Computed values

formula	case	method	remark	density of states at the Fermi level in cation plane 25 [per eV per cation]
tetragonal (P4mm) PbTiO3(001) sandwiched between SrO-terminated SrRuO3(001) electrodes under short-circuit conditions	25 cation planes thick, ending in TiO2, cubic perovskite SrRuO3 strained to fit the film, abrupt single-domain model, planes counted from the interface that the polarization points away from	r2SCAN+rVV10	not checked against measurements	0.15